Computed values

With rev-vdW-DF2, we obtain for the reaction Mo((CH3)3CN)2(NH)* → Mo((CH3)3CNH)((CH3)3CN)N* on Mo/N-terminated β-Mo2N(001) (remark: this method puts whole depositions too far uphill) a reaction energy (each species adsorbed separately) of 0.16 eV.
With r2SCAN+rVV10, we obtain for the reaction GaCl3(g) + H* → GaCl2* + HCl(g) (exchange with a surface group; the molecule's Cl atom bonds to the surface group's H atom, and the rest of the molecule stays on the surface) at a surface N atom on GaN(0001̄) with adsorbed H (θ_H = 0.75 ML, cell area 1.05 nm²) (remark: not checked against measurements) a reaction energy (from the separated reactants to the separated products) of -0.24 eV.
Calculations on the elementary step H₂O(ads) + I(ads) → HI(ads) + OH(ads) on the Al-terminated (100) surface of NiAl with RPBE//rev-vdW-DF2 (remark: not checked against measurements) yield a reaction energy (each species adsorbed separately) of 0.85 eV.
With r2SCAN+rVV10//rev-vdW-DF2, we obtain for the reaction HCOOH* → HCO* + OH* on Rh(111) precovered with 1.3 acac per nm² (1.57 nm² cell, acac: acetylacetonate) (remark: not checked against measurements; the slab's lower magnetic state isn't used) a reaction energy (each species adsorbed separately) of -0.22 eV.
Calculations on adsorbed CF₂C(O)CC(CF₃)O → adsorbed CF₃C(O)CC(CF)O + adsorbed F on θ-CuAl₂(101) with Al/Cu termination with RPBE//rev-vdW-DF2 (remark: not checked against measurements) yield a reaction energy (each species adsorbed separately) of -1.21 eV.
Calculations on the reaction AlH(CH3)2* + RuCl4* → AlH(CH3)2Cl* + RuCl3* on Al/Ru-terminated RuAl(110) with optB88-vdW//rev-vdW-DF2 (remark: this method puts whole depositions too far uphill) yield a reaction energy (each species adsorbed separately) of 0.87 eV.
Calculations on the reaction N2O* → NO* + N* on Ru(0001) precovered with 3.1 Me-amd per nm² (1.59 nm² cell, Me-amd: N,N'-dimethylacetamidinate) with RPBE//rev-vdW-DF2 (remark: not checked against measurements; the layer rearranges into a higher form than its reference, and a lower one may exist) yield a reaction energy (each species adsorbed separately) of -2.23 eV.
Calculations on IrO(acac)(a) → IrO(a) + acac(a) on iridium(100) (acac: acetylacetonate) with optB88-vdW//rev-vdW-DF2 (remark: this method puts whole depositions too far uphill) yield a reaction energy (each species adsorbed separately) of -1.03 eV.
With RPBE//rev-vdW-DF2, we obtain for HCOOH* → HCOO* + H* on Mo(110) precovered with 7.1 CO/nm² (1.12 nm² surface supercell) (remark: not checked against measurements) a reaction energy (each species adsorbed separately) of -0.91 eV.
Calculations on the reaction SiHOCH(CH3)2* → CH3CH(CH3)O* + SiH* on Si/Ti-terminated C54-TiSi2(131) (axes a < b < c) with optB88-vdW//rev-vdW-DF2 (remark: not checked against measurements) yield a reaction energy (each species adsorbed separately) of -0.42 eV.
With PBE0-D3(BJ) on r2SCAN+rVV10 geometries, we obtain for the reaction Si-C + HCl → Si-Cl + H-C of one molecule with one Si-C bond in amorphous hydrogenated silicon carbide (a-SiC:H) containing 42 at.% hydrogen (Si₄₀C₄₄H₆₀ model) (for one 1.89 Å Si–C bond giving a low product, where the attacked Si has 4 C nearest neighbours and the leaving C has 1 H and 3 Si at 84°, 113° and 116° to the bond) (remark: the same calculation in r2SCAN+rVV10 missed its lab check on reaction energies; the glass is a bond-switching model) a reaction energy (from the free gas and the empty glass, negative if favourable) of -1.68 eV.
Calculations on the reaction SiCl3* → SiCl2* + Cl* (further dissociation; following Si2Cl6 → SiCl3* + SiCl3*; the grafted Si is bonded to one N of the surface; SiCl3 = trichlorosilyl) on bare β-phase Si₃N₄ (0001) surface (surface cell area 1.50 nm²) with HSE06-D3(BJ)//r2SCAN+rVV10 (remark: not checked against measurements; other bonds change too; the starting surface has a lower form) yield a reaction energy of -3.04 eV.
Calculations on the reaction In (second layer) + Si (top layer) → In (top layer) + Si (second layer) (direct exchange between the top two layers; the two bonded atoms swap places directly, with no adatom or vacancy to help) on clean Si(001)-(2×1) surface, εxx = εyy = +3.0% (surface cell area 2.51 nm²) with r2SCAN+rVV10 (remark: not checked against measurements; a bare dimer is flat rather than buckled in some state; on this stretched face a flat dimer may be lower) yield a reaction energy of -0.73 eV.
With RPBE//rev-vdW-DF2, we obtain for the reaction CCH2NH2* → CCHNH2* + H* on Co/Si-terminated CoSi2(110) (remark: not checked against measurements) a reaction energy (each species adsorbed separately) of 0.08 eV.
Calculations on the reaction Ni(Cp)* → Ni* + (Cp)* on Ni/Si-terminated NiSi(010) (axes b < a < c) with RPBE//rev-vdW-DF2 (remark: this method puts whole depositions too far uphill) yield a reaction energy (each species adsorbed separately) of -0.20 eV.
Calculations on the reaction ZnEt2 → ZnEt* + Et* (dissociative adsorption) on Pt(111) clean surface (surface cell area 1.07 nm²) with RPBE//r2SCAN+rVV10 (remark: not checked against measurements; its electronic state is in doubt) yield a reaction energy (from the separated reactants to the product) of -1.47 eV and a reaction energy (from the separated reactants to the product, at the best site found) of -1.56 eV.
With RPBE//r2SCAN+rVV10, we obtain for the ligand transfer F* + BCl3 → Cl* + BFCl2, which hands Cl to a top Al atom (originally bonded to 5 F) on α-AlF₃(011̄2) (CN = 5 site) (surface unit cell of 1.92 nm²) (remark: not checked against measurements; the ligand ends on another atom) a reaction energy (from the most strongly bound state found to the separated products) of 0.04 eV.
Calculations on CH₃C(O)CHC(CH₂)O* → CH₃CCHC(CH₂)O* + O* on the Al-terminated Ni₂Al₃(101̄1) surface with optB88-vdW//rev-vdW-DF2 (remark: not checked against measurements) yield a reaction energy (each species adsorbed separately) of -0.78 eV.
Calculations on the reaction Al-O + H2 → Al-H + H-O of one molecule with one Al-O bond in HfAl₂O₅ in non-crystalline form (lowest among the bonds of this kind examined) with PBE0-D3(BJ) on r2SCAN+rVV10 geometries (remark: the same calculation in r2SCAN+rVV10 missed its lab check on reaction energies; a learned potential made the glass; the search is unsure in glasses with a metal; the attacked bond doesn't fully break) yield a reaction energy (from the free gas and the empty glass, negative if favourable) of 0.45 eV.
Calculations on the reaction HCO* → CH* + O* on Al-terminated D023-ZrAl3(110) with optB88-vdW//rev-vdW-DF2 (remark: not checked against measurements) yield a reaction energy (each species adsorbed separately) of -2.07 eV.
Calculations on SiI₂OH* dissociation to SiIOH* and I* on Mo/Si-terminated t-MoSi₂(110) with rev-vdW-DF2 (remark: not checked against measurements) yield a reaction energy (each species adsorbed separately) of 0.12 eV.
Calculations on the etch step (*Si)GeCl3 + *Si-Cl → *Si-*Si + GeCl4(g), where the two that stay were already bonded before the step (GeCl4 leaving, with a neighbour's Cl; once the site has reacted with 2 Cl2) on Si₀.₅Ge₀.₅(100)-(2×1), with one Cl on each dimer atom (initial bond lengths at one Ge site: Ge–Cl 2.17, 2.17, 2.17 Å, Ge–Si 2.52 Å, cell area 1.22 nm²) with RPBE//r2SCAN+rVV10 (remark: not checked against measurements; includes the strain of a crowded layer; one random arrangement of the alloy; the atom is taken from another neighbour than the equation's) yield a reaction energy (to the separated products, at the best site found) of -2.23 eV.
Calculations on the etch step *AsH2 + *AsH → *As + AsH3(g) (AsH3 forming from AsH2 and a neighbouring AsH; once the site has reacted with 3 HBr) on bare GaAs(110) (1.35 nm² cell) with RPBE//r2SCAN+rVV10 (remark: not checked against measurements; other bonds change too; the initial surface may have a lower form) yield a reaction energy (to the separated products, at the best site found) of 0.28 eV.
Calculations on the TiF₄* + SiI₃* → TiF₃* + SiFI₃* step on the (0001) surface of Ti₅Si₃ with mixed Si/Ti termination with r2SCAN+rVV10//rev-vdW-DF2 (remark: this method puts whole depositions too far uphill; run without spin, with rev-vdW-DF2's change with spin added; the program warned about an electronic state) yield a reaction energy (each species adsorbed separately) of 2.00 eV.